At the r²SCAN level, Ta5VW6 (space group Immm) shows an elastic constant C44 of 62.9 GPa, an elastic constant C55 of 87.7 GPa and an elastic constant C66 of 59.2 GPa.